First-principles data

| Formula | Symmetry | Theory | Result |
|---|---|---|---|
| La3PtAu2 | Immm | DFT (r2SCAN) | density of states at the Fermi energy including spin-orbit interaction 0.61 per eV per atom |
| Ca3Pt2Au | P4/mmm | DFT (r2SCAN) | density of states at the Fermi energy including spin-orbit interaction 0.34 per eV per atom |
| LaTiSb2 | P4/nmm | r2SCAN+rVV10 | density of states at the Fermi energy including spin-orbit interaction 0.30 per eV per atom |
| CaPdZnSn2 | I-4m2 | DFT (r2SCAN) | density of states at the Fermi energy including spin-orbit interaction 0.36 per eV per atom |
| ordered Ta0.625Nb0.375 | P4/mmm | DFT (r2SCAN) | density of states at the Fermi energy including spin-orbit interaction 1.33 per eV per atom; binding energy per atom relative to free atoms (SOC included) 7.08 eV/atom |
| Ba2SeI | R-3m | r2SCAN+rVV10 | density of states at the Fermi energy including spin-orbit interaction 0.47 per eV per atom |
| SbAs2Se6 | C2/c | r2SCAN+rVV10 | density of states at the Fermi energy including spin-orbit interaction 0.28 per eV per atom |
| SrCdTl2 | Fm-3m | DFT (r2SCAN) | density of states at the Fermi energy including spin-orbit interaction 0.27 per eV per atom |
| PdPt4Zn | P-1 | DFT (r2SCAN) | density of states at the Fermi energy including spin-orbit interaction 1.05 per eV per atom |
| SrSn2 | P63mc | DFT (r2SCAN) | density of states at the Fermi energy including spin-orbit interaction 0.07 per eV per atom |
| BaY3Ir | P21/m | DFT (r2SCAN) | density of states at the Fermi energy including spin-orbit interaction 0.78 per eV per atom |
| Mn2Co2NiPtAl2 | P-4m2 | DFT (r2SCAN) | density of states at the Fermi energy including spin-orbit interaction 0.22 per eV per atom; binding energy per atom relative to free atoms (SOC included) 4.67 eV/atom |